Calculated properties

Calculations on the conversion of the adsorbed aluminum complex Al(acac)(CH3) to Al(CH3)* and acac* on RuAl(110) terminated by a plane of aluminum and ruthenium atoms (acac: acetylacetonate) with RPBE//rev-vdW-DF2 (remark: this method puts whole depositions too far uphill) yield a ΔE of reaction with adsorbates at infinite separation of 0.28 eV.
Calculations on the reaction NMe2* + H* → HNMe2 (ligand's removal by adsorbed hydrogen; following HNMe2 → NMe2* + H*) on pristine Pt(111) surface (periodic surface cell, 1.07 nm²) with rev-vdW-DF2//r²SCAN+rVV10 (remark: not checked against measurements; its electronic state is in doubt) yield an energy of reaction to the separated products of 0.73 eV, a ΔE_rxn (adsorbed products, before desorption) of -0.71 eV and an E_des of the gaseous product of 1.44 eV.
Calculations on I elimination from cyclo[CH(SiI2)CHCHCHCH]* to cyclo[CH(SiI)CHCHCHCH]* + I* on C49-TiSi2(021) with Si termination (axes a < c < b) with RPBE//rev-vdW-DF2 (remark: not checked against measurements) yield a ΔE of reaction with adsorbates at infinite separation of -1.23 eV.
With rev-vdW-DF2, we obtain for the reaction Cu(CH3CH(CH3)NC(CH3)NC(CH3)CH3)* → Cu* + CH3CH(CH3)NC(CH3)NC(CH3)CH3* on Al/Cu-terminated θ-CuAl2(101) (remark: this method puts whole depositions too far uphill) a ΔE of reaction with adsorbates at infinite separation of -0.23 eV.
With rev-vdW-DF2//r²SCAN+rVV10, we obtain for the ligand transfer F* + AlCl(CH3)2 → CH3* + AlFCl(CH3), which hands CH3 to the added Zr atom (originally bonded to 6 F) on β-ZrF4(100) with one added ZrF4 unit (1.54 nm² cell) (remark: not checked against measurements; a surface atom is also pulled from its site) a reaction energy from the separated reactants to the adsorbed products, before desorption of -1.14 eV.
Calculations on the surface reaction HCOOH_ads → CHOH_ads + O_ads on Ir(111) with 2.9 × 10¹⁴ cm⁻² of preadsorbed CH2CHCH2 (cell cross-section 1.03 nm^2) with optB88-vdW//rev-vdW-DF2 (remark: not checked against measurements) yield a ΔE of reaction with adsorbates at infinite separation of 0.31 eV.
With r²SCAN+rVV10, we obtain for the reaction In(CH3)3(g) → In(CH3)2* + CH3* (dissociative adsorption; the two halves go to the two atoms of one dimer) at whichever two nearby dimer atoms give the lowest path (bare Ge and bare Ge) on clean Ge(001)-(2×1) (periodic surface cell, 2.56 nm²) (remark: not checked against measurements) a reaction energy with the separated reactants as the zero of energy, to the product of -2.45 eV and a reaction energy relative to the separated reactants, product at the best site found of -2.51 eV.
Calculations on the reaction Al(C2H5)Cl* → Al(C2H5)* + Cl* on Al/Cu-terminated η2-CuAl(001) (axes b < c < a) with r²SCAN+rVV10//rev-vdW-DF2 (remark: this method puts whole depositions too far uphill) yield a ΔE of reaction with adsorbates at infinite separation of 0.24 eV.
With r²SCAN on r²SCAN+rVV10 geometries, we obtain for the reaction Si-C + CH3OH → Si-OCH3 + H-C of one molecule with one Si-C bond in hydrogen-free silicon oxycarbide glass with 9 atomic percent carbon (simulated as Si42C10O64) (mean value for 3 representative bonds) (remark: the same calculation in r2SCAN+rVV10 missed its lab check on reaction energies; the glass is a bond-switching model) a net reaction energy E_rxn (reference: molecule in vacuum and empty glass matrix, negative values favorable) of 1.08 eV.
Calculations on the etch step (*N)3Si(NH2) + HF(g) + HF(g) → (*N)3SiF + HF(g) + NH3(g) (HF replacing NH2, with a second HF as the proton's relay) on amorphous Si3N4 with 4.3 NH2 and 4.3 NH per nm² (Si site with initial Si–N bond lengths of 1.73, 1.73, 1.79 and 1.79 Å, cell area 1.16 nm²) with ωB97M-V//r²SCAN+rVV10 (remark: not checked against measurements; its edge-sharing tetrahedra may be unusually reactive; one patch of a glass that a learned potential made; one site of one small amorphous model; the surface is metastable, as it has a lower form) yield a ΔE_rxn (separated reactants → separated products) of -1.03 eV, a reaction energy from the separated reactants to the adsorbed products, before desorption of -1.94 eV and an energy to desorb both gaseous products of 0.91 eV.
Calculations on the reaction SiH2Cl* → SiH2* + Cl* (decomposition of an adsorbed fragment; the group's Cl moves to a surface Si atom that is three or more bonds from its site, and its Si atom bonds to a surface Si atom that is two bonds from its site) at the two atoms of one dimer (Si-SiH2Cl and Si-Cl) on otherwise clean Si(001)-2×1, with one Ge atom in the nearest like top site that isn't bonded to the site (2.36 nm² cell) with r²SCAN+rVV10 (remark: not checked against measurements; a state with two lone dangling bonds may have a lower, spin-polarized form; the reference surface relaxed to a lower form) yield a reaction energy, E(products) − E(reactants) of -0.60 eV.
Calculations on the etch step HF(g) → F (on 1 Zr) + H (on 1 O) (HF splitting its H-F bond, starting over Zr and O) on fluorinated monoclinic ZrO2(001), with 7.5 bridging F per nm² (supercell cross-section 1.07 nm²) with RPBE//r²SCAN+rVV10 (remark: not checked against measurements) yield a product energy minus the sum of the isolated reactant energies of -0.87 eV.
With HSE06-D3(BJ)//r²SCAN+rVV10, we obtain for the reaction O-Co(C5H5)* + iPrOH → O-Co(OiPr)* + CpH (co-reactant's ligand exchange; following O-H* + CoCp2 → O-Co(C5H5)* + CpH; the grafted Co is bonded to one O and one OH of the surface) on silanol-terminated SiO2(101) in the α-cristobalite structure, αOH = 4.9 OH/nm² (single silanols only) (periodic surface cell, 1.63 nm²) (remark: not checked against measurements; a second program differs on some of this step's energies; the reference surface isn't in its lowest form; the reference surface relaxed to a lower form) a ΔE_rxn from the separated reactants to the separated products of 0.45 eV, a reaction energy from separated reactants to adsorbed products, before desorption of -0.24 eV and an E_des of the gaseous product of 0.69 eV.
Calculations on the reaction NH3* + F* → NH2* + HF* on Si-terminated ZrSi2(021) (axes c < a < b) with r²SCAN+rVV10//rev-vdW-DF2 (remark: not checked against measurements) yield a ΔE of reaction with adsorbates at infinite separation of 0.54 eV.
With r²SCAN+rVV10//rev-vdW-DF2, we obtain for the reaction Ru(hfac)2(CO)2* + O* → Ru(hfac)2(CO)* + CO2* on Ru(0001) (hfac: hexafluoroacetylacetonate) (remark: this method puts whole depositions too far uphill) a ΔE of reaction with adsorbates at infinite separation of -0.32 eV.
Calculations on the surface reaction NH2* + O* ⟶ NH* + OH* on the Hf/N-terminated HfN(100) slab with rev-vdW-DF2 (remark: not checked against measurements) yield a ΔE of reaction with adsorbates at infinite separation of 0.45 eV.
With r²SCAN+rVV10//rev-vdW-DF2, we obtain for the dissociation of adsorbed CH3O into adsorbed HCHO and H on the Si/Ti-terminated Ti5Si3(0001) surface (remark: not checked against measurements; run without spin, with rev-vdW-DF2's change with spin added; the program warned about an electronic state) a ΔE of reaction with adsorbates at infinite separation of -0.77 eV.
With rev-vdW-DF2, we obtain for the reaction Ni(tmeda)Cl* + AlH3Cl* → NiH(tmeda)Cl* + AlH2Cl* on Al-terminated Ni2Al3(10-11) (tmeda: tetramethylethylenediamine) (remark: this method puts whole depositions too far uphill) a ΔE of reaction with adsorbates at infinite separation of -0.06 eV.
Calculations on the ligand transfer F* + Zn(CH3)2 → CH3* + ZnF(CH3), which hands CH3 to a top In atom (originally bonded to 3 O and 3 F) on fluorinated (111)-oriented slab of bixbyite In2O3 with 3.4 × 10¹⁴ fluorine atoms per cm² (1.78 nm^2 surface supercell) with HSE06-D3(BJ)//r²SCAN+rVV10 (remark: not checked against measurements) yield a ΔE_rxn (separated reactants → separated products) of 0.78 eV, a reaction energy from the separated reactants to the adsorbed products, before desorption of -0.71 eV and a desorption energy (E_des) of the gas-phase product of 1.49 eV.
With HSE06-D3(BJ)//r²SCAN+rVV10, we obtain for the ligand transfer F* + Ga(NMe2)3 → NMe2* + GaF(NMe2)2, which hands NMe2 to a top In atom (originally bonded to 6 F) on InF3 surface with (01-12) orientation (1.17 nm^2 surface supercell) (remark: not checked against measurements; a structure isn't fully relaxed; its electronic state is in doubt; the product has a lower form) a ΔE_rxn (separated reactants → separated products) of 1.19 eV and a desorption energy (E_des) of the gas-phase product of 3.33 eV.
With HSE06-D3(BJ)//r²SCAN+rVV10, we obtain for the etch step (*Cl)2(*O)2(*OH)3YCl → the surface without it + YCl3(g) (YCl3 leaving; once the site has reacted with 3 HCl) on bare bixbyite Y2O3(111) (1.94 nm² cell) (remark: not checked against measurements; it's only for a move to another site) a ΔE to the adsorbed products, before desorption of 1.65 eV.
With r²SCAN+rVV10, we obtain for the reaction NH2* + H* → NH* + H2(g) (elimination from an adsorbed fragment; the group's H leaves with the other site's H) at two bonded surface atoms (Al-NH2 and N-H) on AlN (10-10) surface, otherwise clean (periodic surface cell, 1.23 nm²) (remark: not checked against measurements; other bonds change too; the initial surface has a lower form; the path's product lies well above the lowest; the surface rearranged as it relaxed) an energy of reaction to the separated products of 4.42 eV and a ΔE_rxn (adsorbed products, before desorption) of 4.30 eV.
With r²SCAN+rVV10, we obtain for the reaction La-O + H2 → La-H + H-O of one molecule with one La-O bond in La2Si2O7 glass (mean value for 3 representative bonds) (remark: this method missed its lab check on reaction energies; a learned potential made the glass; the search is unsure in glasses with a metal; many such bonds gave no path; at some sites the attacked bond doesn't fully break) a net reaction energy E_rxn (reference: molecule in vacuum and empty glass matrix, negative values favorable) of 1.62 eV.
Calculations on the reaction RhCl(PF3)2* + Al(CH3)2* → Al(CH3)2Cl* + Rh(PF3)2* on Rh(100) with optB88-vdW//rev-vdW-DF2 (remark: this method puts whole depositions too far uphill; a bond is so stretched that an adsorbate may be little more than its pieces; a ligand is bound by another atom than usual) yield a ΔE of reaction with adsorbates at infinite separation of -0.08 eV.
With r²SCAN+rVV10, we obtain for the reaction Se-Se + H2 → Se-H + H-Se of one molecule with one Se-Se bond in GeSe2 glass (at one 2.31 Å bond picked for a low transition state and for a low product, with the attacked Se bonded to 1 Se and 1 Ge, and the leaving Se to 1 Se and 1 Ge at an angle of 100° to the bond) (remark: this method missed its lab check on reaction energies; a learned potential made the glass) a net reaction energy E_rxn (reference: molecule in vacuum and empty glass matrix, negative values favorable) of -0.31 eV.
Calculations on the reaction CH3OH* → CH3* + OH* on Mo(110) precovered with 5.3 Cl per nm² (1.12 nm² cell) with optB88-vdW//rev-vdW-DF2 (remark: not checked against measurements; the layer rearranges into a higher form than its reference, and a lower one may exist) yield a ΔE of reaction with adsorbates at infinite separation of -1.15 eV.
Calculations on Zn(C2H5)2* dissociation into Zn(C2H5)* and C2H5* on W(110) with RPBE//rev-vdW-DF2 (remark: this method puts whole depositions too far uphill) yield a ΔE of reaction with adsorbates at infinite separation of -0.86 eV.
Calculations on the reaction O-H* + O-B(OH)2* → (O)2B(OH)* + H2O (condensation; following O-H* + BCl3 → O-BCl2* + HCl and then O-BCl2* + H2O → O-BCl(OH)* + HCl and then O-BCl(OH)* + H2O → O-B(OH)2* + HCl; the grafted B is bonded to one O of the surface) on α-Al2O3(0001) hydroxylated to 15.3 bridging OH/nm² (slab area 1.37 nm² per cell) with RPBE//r²SCAN+rVV10 (remark: not checked against measurements) yield a ΔE_rxn (to separated products) of 0.60 eV, a reaction energy to the infinitely separated products, at the most favorable site found of 0.62 eV and a reaction energy with the products still adsorbed of 1.39 eV.
Calculations on the etch step (*Si)2(*SiI)SiI + Br(g) → (*Si)2SiIBr + *SiI• (Br• breaking the Si-Si dimer bond) on dimer-reconstructed Si(100)-(2×1) surface with each dimer atom capped by one I (1.18 nm^2 surface supercell) with r²SCAN+rVV10 (remark: not checked against measurements; a ligand bridges two atoms, which the equation doesn't show; includes the strain of a crowded layer; without the halogen atom's spin-orbit coupling) yield a reaction energy with the separated reactants as the zero of energy of 0.23 eV.
With r²SCAN+rVV10//rev-vdW-DF2, we obtain for N loss from adsorbed MoO2NBr to give MoO2Br* and N* on β-Mo2N(001) with Mo/N termination (remark: this method puts whole depositions too far uphill) a ΔE of reaction with adsorbates at infinite separation of -0.08 eV.
With RPBE//r²SCAN+rVV10, we obtain for the ligand transfer F* + Htfac → tfac* + HF (tfac = trifluoroacetylacetonate), which hands tfac to a top Li atom (originally bonded to 5 F) on LiF surface with (100) orientation (1.18 nm^2 surface supercell) (remark: not checked against measurements; the ligand ends on another atom) a ΔE_rxn (separated reactants → separated products) of 1.26 eV.
With RPBE//rev-vdW-DF2, we obtain for the reaction H2* + Cl* → HCl* + H* on Si-terminated IrSi(011) (axes b < a < c) precovered with 8.9 Cl per nm² (cell cross-section 1.57 nm^2) (remark: not checked against measurements) a ΔE of reaction with adsorbates at infinite separation of -0.96 eV.